{"formula": "rhombohedral AgBi2Sc3Se8", "sg": "R3m, rhombohedral", "xc": "WC", "computed smallest direct gap [eV]": 1.242}